Calculated properties

As1 Fe3 Ni3 Sb2 in P-6 by HSE (remark: not the ground state; doubtful: the cell and its end members may not have kept one structure) -> formation energy referenced to the P-62m phases of FeNiAs and FeNiSb -11.36 meV per atom